{"compound": "monoclinic Sr2LiSiO4F", "space_group": "P21/m", "system": "Sn on the Si site, site fraction 1/4", "method": "HSE06 hybrid DFT", "remark": "doubtful: it includes the strain energy of another functional's geometry", "ΔE_sub [eV]": 6.45}